Relaxed structures from a DFT study of atomic N adsorbed on bare Re(0001)

They can include metastable forms and reference structures, such as a clean host or a free molecule. Learned potentials proposed many of the starting structures, and made any amorphous part.

A slab (NRe64), relaxed in rev-vdW-DF2 with the first 32 atoms held:
65
Lattice="11.06 0 0 -5.53 9.5782 0 0 0 24.1176" pbc="T T F"
Re 0 1.597 5.024
Re 2.765 1.597 5.024
Re 5.53 1.597 5.024
Re 8.295 1.597 5.024
Re -1.383 3.99 5.024
Re 1.383 3.99 5.024
Re 4.147 3.99 5.024
Re 6.913 3.99 5.024
Re -2.766 6.385 5.024
Re 0 6.385 5.024
Re 2.766 6.385 5.024
Re 5.53 6.385 5.024
Re -4.147 8.78 5.024
Re -1.383 8.78 5.024
Re 1.383 8.78 5.024
Re 4.147 8.78 5.024
Re 1.383 0.798 7.261
Re 4.147 0.798 7.261
Re 6.913 0.798 7.261
Re 9.677 0.798 7.261
Re 0 3.193 7.261
Re 2.765 3.193 7.261
Re 5.53 3.193 7.261
Re 8.295 3.193 7.261
Re -1.383 5.587 7.261
Re 1.383 5.587 7.261
Re 4.147 5.587 7.261
Re 6.913 5.587 7.261
Re -2.766 7.982 7.261
Re 0 7.982 7.261
Re 2.765 7.982 7.261
Re 5.53 7.982 7.261
Re 1.385 3.986 9.544
Re 4.141 3.987 9.545
Re -0.004 6.392 9.543
Re 5.53 6.394 9.545
Re 1.375 8.78 9.543
Re 4.153 8.781 9.544
Re 0.001 1.596 9.552
Re 2.764 1.598 9.56
Re 5.526 1.594 9.55
Re 8.293 1.597 9.563
Re -1.384 3.992 9.563
Re 6.911 3.992 9.566
Re -2.765 6.39 9.552
Re 2.763 6.386 9.619
Re -4.15 8.78 9.56
Re -1.383 8.78 9.559
Re 2.771 3.155 11.642
Re -0.032 8 11.641
Re 5.566 7.996 11.642
Re 1.373 0.804 11.672
Re 4.154 0.8 11.665
Re 6.907 0.805 11.655
Re 9.687 0.803 11.654
Re 0.001 3.181 11.654
Re 5.537 3.183 11.654
Re 8.297 3.192 11.663
Re -1.391 5.589 11.655
Re 1.337 5.562 11.723
Re 4.197 5.559 11.732
Re 6.924 5.587 11.655
Re -2.764 7.975 11.665
Re 2.764 8.034 11.723
N 2.772 6.381 12.793

A slab (NRe64), relaxed in vdW-DF2 with the first 32 atoms held:
65
Lattice="11.3362 0 0 -5.6681 9.8175 0 0 0 24.72" pbc="T T F"
Re 0 1.637 5.15
Re 2.835 1.637 5.15
Re 5.668 1.637 5.15
Re 8.503 1.637 5.15
Re -1.417 4.09 5.15
Re 1.417 4.09 5.15
Re 4.251 4.09 5.15
Re 7.085 4.09 5.15
Re -2.835 6.545 5.15
Re 0 6.545 5.15
Re 2.835 6.545 5.15
Re 5.668 6.545 5.15
Re -4.251 8.999 5.15
Re -1.417 8.999 5.15
Re 1.417 8.999 5.15
Re 4.251 8.999 5.15
Re 1.417 0.818 7.443
Re 4.251 0.818 7.443
Re 7.085 0.818 7.443
Re 9.919 0.818 7.443
Re 0 3.272 7.443
Re 2.835 3.272 7.443
Re 5.668 3.272 7.443
Re 8.503 3.272 7.443
Re -1.417 5.727 7.443
Re 1.417 5.727 7.443
Re 4.251 5.727 7.443
Re 7.085 5.727 7.443
Re -2.835 8.181 7.443
Re 0 8.181 7.443
Re 2.835 8.181 7.443
Re 5.668 8.181 7.443
Re 0.001 1.636 9.795
Re 2.833 1.638 9.803
Re 5.665 1.634 9.793
Re 8.5 1.637 9.807
Re -1.419 4.091 9.807
Re 1.419 4.087 9.789
Re 4.245 4.088 9.789
Re 7.084 4.091 9.81
Re -2.835 6.549 9.794
Re -0.003 6.551 9.787
Re 5.668 6.552 9.789
Re -4.254 8.999 9.803
Re -1.418 8.999 9.802
Re 1.411 8.998 9.787
Re 4.255 9 9.789
Re 2.832 6.546 9.866
Re 7.081 0.825 11.947
Re 9.928 0.822 11.946
Re 2.841 3.225 11.932
Re 0.001 3.263 11.946
Re 5.676 3.263 11.946
Re -1.424 5.727 11.947
Re 7.096 5.725 11.947
Re -0.038 8.204 11.932
Re 5.713 8.2 11.932
Re 1.406 0.825 11.964
Re 4.26 0.822 11.956
Re 8.505 3.271 11.956
Re 1.366 5.698 12.021
Re 4.307 5.694 12.029
Re -2.832 8.171 11.956
Re 2.833 8.24 12.021
N 2.843 6.54 13.085

A slab (NRe64), relaxed in RPBE with the first 32 atoms held:
65
Lattice="11.1348 0 0 -5.5674 9.643 0 0 0 24.2808" pbc="T T F"
Re 0 1.608 5.059
Re 2.784 1.608 5.059
Re 5.567 1.608 5.059
Re 8.352 1.608 5.059
Re -1.392 4.018 5.059
Re 1.392 4.018 5.059
Re 4.175 4.018 5.059
Re 6.96 4.018 5.059
Re -2.784 6.428 5.059
Re 0 6.428 5.059
Re 2.784 6.428 5.059
Re 5.567 6.428 5.059
Re -4.175 8.839 5.059
Re -1.392 8.839 5.059
Re 1.392 8.839 5.059
Re 4.175 8.839 5.059
Re 1.392 0.803 7.311
Re 4.175 0.803 7.311
Re 6.96 0.803 7.311
Re 9.743 0.803 7.311
Re 0 3.214 7.311
Re 2.784 3.214 7.311
Re 5.567 3.214 7.311
Re 8.352 3.214 7.311
Re -1.392 5.625 7.311
Re 1.392 5.625 7.311
Re 4.175 5.625 7.311
Re 6.96 5.625 7.311
Re -2.784 8.036 7.311
Re 0 8.036 7.311
Re 2.784 8.036 7.311
Re 5.567 8.036 7.311
Re 0.001 1.607 9.617
Re 2.783 1.609 9.625
Re 5.564 1.605 9.616
Re 8.349 1.608 9.629
Re -1.393 4.019 9.629
Re 1.395 4.013 9.61
Re 4.169 4.014 9.611
Re 6.958 4.019 9.632
Re -2.784 6.433 9.617
Re -0.003 6.435 9.61
Re 5.568 6.437 9.611
Re -4.178 8.839 9.625
Re -1.392 8.839 9.625
Re 1.385 8.838 9.61
Re 4.182 8.839 9.61
Re 2.782 6.43 9.684
Re 1.383 0.809 11.747
Re 4.183 0.806 11.739
Re 6.954 0.81 11.731
Re 9.752 0.807 11.729
Re 0.002 3.204 11.729
Re 2.789 3.175 11.717
Re 5.574 3.206 11.73
Re 8.354 3.213 11.739
Re -1.4 5.626 11.731
Re 6.97 5.624 11.731
Re -2.782 8.028 11.739
Re -0.032 8.054 11.717
Re 5.605 8.051 11.717
Re 1.351 5.601 11.803
Re 4.221 5.598 11.812
Re 2.784 8.084 11.803
N 2.79 6.425 12.883
